revPBE predicts that the (11-20) surface of InAlSb2 (space group P3m1) (6.7 Å film) has an electron affinity (EA) of 4.12 eV. PBE+rVV10L predicts that a nanosheet of 3R-zirconium dichloride (3 layers) has an electron affinity (EA) of 3.13 eV. rev-vdW-DF2 predicts that the (1 0 0) surface of HZO (HfZrO4) (space group Pmmn) (7.1 Å film) has an electron affinity (EA) of 2.66 eV. GGA-PBEsol gives the (1 0 0) surface of KLaTi2O6 (space group I-42m) (5.5 Å film) an electron affinity (EA) of 2.03 eV.